PtCoB (space group Fdd2, #43) by DFT-r2SCAN → site moments (Co) 0.87 μB, site moments (B) -0.07 μB
Co2La2P2N (space group C2/m, #12) by DFT-r2SCAN → site moments (Co) 1.14 μB, site moments (P) 0.04 μB, site moments (N) 0.16 μB